Within HSE06 on r2SCAN geometries, an H atom (neighbours In at 1.89 Å (which has 5 O), In at 2.08 Å (4 O); nearest O at 2.67 and 2.73 Å) at an O vacancy holding one H (charge +1; as H on metal; the missing O was bonded to 3 In; nearest metals In at 2.1 Å, In at 2.2 Å, In at 2.6 Å, Ga at 2.7 Å and Ga at 3.2 Å) in amorphous mixed oxide of indium, gallium and zinc in the atomic proportions 2:1:3 (remark: such values missed their lab check, which had only other elements; a learned potential made the glass) is found to have a quadrupole coupling C_Q of ²H of 0.048 MHz and a field-gradient asymmetry η of 0.23.

An H atom (of a hydroxyl; nearest O at 0.984 and 1.89 Å; its O has In at 2.14 Å (which has 5 O), Zn at 2.21 Å (4 O), In at 2.27 Å (6 O)) at interstitial H (charge -1; as a hydroxyl; nearest metals In at 2.4 Å, Ga at 2.5 Å, In at 2.5 Å, In at 2.6 Å and Zn at 2.7 Å) in amorphous mixed oxide of indium, gallium and zinc in the atomic proportions 4:1:1 was studied in LAK on r2SCAN geometries (remark: such values missed their lab check, which had only other elements; a learned potential made the glass; it may ionize in a larger cell; metals trap two of the electrons, and in HSE06 such forms are almost never as stable as charge +1; includes a lasting rearrangement of the glass), where its quadrupole coupling C_Q of ²H equals 0.232 MHz and its field-gradient asymmetry η equals 0.06.

Within LAK on r2SCAN geometries, an H atom (neighbours In at 1.81 Å (which has 4 O), In at 1.86 Å (5 O); nearest O at 2.28 and 2.51 Å) at interstitial H (charge -1; as H on metal; nearest metals In at 1.8 Å, In at 1.9 Å, Ga at 2.6 Å, Ga at 3.0 Å and Ga at 3.1 Å) in indium gallium oxide (amorphous, 1 In per 2 Ga) (remark: such values missed their lab check, which had only other elements; a learned potential made the glass; usually not the lowest form at this charge; includes a lasting rearrangement of the glass) is found to have a quadrupole coupling C_Q of ²H of 0.071 MHz and a field-gradient asymmetry η of 0.21.

Within r2SCAN, an H atom (neighbours In at 1.80 Å (which has 5 O), Zn at 1.85 Å (4 O); nearest O at 2.54 and 2.57 Å) at interstitial H (charge -1; as H on metal; nearest metals In at 1.8 Å, Zn at 1.9 Å, Ga at 2.3 Å, In at 2.6 Å and In at 3.5 Å) in amorphous In-Ga-Zn oxide (In:Ga:Zn = 2:3:1) (remark: such values missed their lab check, which had only other elements; a learned potential made the glass; usually not the lowest form at this charge; includes a lasting rearrangement of the glass) is found to have a quadrupole coupling C_Q of ²H of 0.040 MHz and a field-gradient asymmetry η of 0.70.